Compound  Space group  System  Functional  Result
3R-TaS2  -  uniaxial [1-100] strain of +1%, laterally clamped  rev-vdW-DF2  DOS near EF (about ±0.2 eV) 0.792 states/eV per atom; mean magnitude of the group velocity on the Fermi surface 2.568 10⁵ m/s; elastic strain energy 1.112 meV per atom; uniaxial normal stress (compression negative) 1.937 GPa
LaMg5  F-43m  -  BEEF-vdW  DOS near EF (about ±0.2 eV) 0.587 states/eV per atom
NiCu2Al4  Cmmm  -  hybrid DFT (HSE06)  DOS near EF (about ±0.2 eV) 0.158 states/eV per atom; ν_VRH 0.223; polycrystalline P-wave velocity 6.863 km s⁻¹; speed of sound (shear waves, polycrystal) 4.098 km s⁻¹; ΘD (elastic) 562.4 K
RuCo3Ag  R3m  pressure: 2 GPa  DFT (r2SCAN)  DOS near EF (about ±0.2 eV) 0.781 states/eV per atom; spin polarization near EF -33.53 %; maximum local spin moment 2.015 Bohr magnetons
Sb3GaS4Te2  Cm  constrained to the In3GaS4Te2 lattice  DFT (LDA)  DOS near EF (about ±0.2 eV) 0.156 states/eV per atom
Pt2In3  P-3m1  ε_[0001] = -3%, uniaxial  hybrid DFT (HSE06)  DOS near EF (about ±0.2 eV) 0.191 states/eV per atom
Mg6BiSbN  F-43m  (001) biaxial strain, ε = +1%  DFT-PBEsol  DOS near EF (about ±0.2 eV) 0.395 states/eV per atom; elastic strain energy 0.417 meV per atom; ⟨σ∥⟩ (tension positive) 0.315 GPa
RhNiCuAl  Pmmm  -  DFT (r2SCAN)  DOS near EF (about ±0.2 eV) 0.421 states/eV per atom; mean magnitude of the group velocity on the Fermi surface 3.484 10⁵ m/s
Nb2NiBi  P2_1/m  (010) biaxial strain, ε = -0.5%  AM05  DOS near EF (about ±0.2 eV) 0.852 states/eV per atom
Co3Pd2Fe3  P3m1  -  HSE03  DOS near EF (about ±0.2 eV) 0.437 states/eV per atom; spin polarization near EF -48.43 %; maximum local spin moment 3.306 Bohr magnetons
MgTiRh4Zn2  P4/mmm  +2.4% [100]/[001] shear strain  DFT (r2SCAN)  DOS near EF (about ±0.2 eV) 0.355 states/eV per atom; elastic strain energy 2.484 meV per atom; stress in shear 2.374 GPa
Cu5Sn  Cmmm  pressure: 16 GPa  LDA (VWN)  DOS near EF (about ±0.2 eV) 0.270 states/eV per atom